Simulation summary

formula & symmetry & system & functional & result \\
\hline
monoclinic Cu2Au2Ag & C2/c & +0.75% biaxial strain in the (001) plane & DFT (r2SCAN) & electronic density of states near the Fermi level (within about 0.2 eV) 0.265 states/eV per atom; E_strain 0.958 meV per atom; direction-averaged in-plane stress σ_ip (positive for tension) 1.262 GPa \\
orthorhombic ordered Sn0.25Si0.75 & Imm2 & +1.6% uniaxial strain along [001] & hybrid DFT (HSE06) & maximum distance from Si to its first-shell neighbors 2.579 Å; average transverse strain -0.307 % \\